Calculated properties

Crystal & Space group & Theory & Remark & Ca3MgO4–Ca3MgS4 mixing energy (Cmmm endmembers as reference) [meV atom⁻¹] \\
\hline
Ca3MgS2O2 & Cmmm & LDA & doubtful: the cell and its end members may not have kept one structure & 317.0 \\